Simulation summary

Task: estimate the DFT (r2SCAN) result for the 99Ru Mössbauer resonance in Ga3Ru4V (space group No. 139).
Answer: δ(Ru) relative to metallic Ru -0.45 mm/s, electric quadrupole interaction parameter eQV_zz for ruthenium 0.05 mm/s, principal EFG component Vzz at the Ru site 0.67 ×10²¹ V/m² and ηQ(Ru) 0.34